{"formula": "RuO2", "sg": "P42/mnm, no. 136", "case": "F(i) migration, in the fastest direction, along [001], under 1 bar each of HF and H2, as if the solution stayed dilute and no compound formed", "xc": "RPBE + harmonic transition-state theory on rescaled r²SCAN geometries and vibrations", "remark": "not checked against measurements; run without spin, though r2SCAN would give the crystal moments; one saddle of the network is mostly a move of host atoms, with an assumed prefactor; an unconverged hop may be higher; a lower path may have been missed", "log10 permeability in atoms/(m·s) at 100 °C": -50.6, "log10 permeability in atoms/(m·s) at 400 °C": -20.3, "log10 permeability in atoms/(m·s) at 800 °C": -6.1}